Calculated properties

compound, symmetry, theory, harmonic average of the effective mass of holes over crystal directions [m_e]
tetragonal LiAgAl2S4, "I-4, No. 82", optB88-vdW, 1.621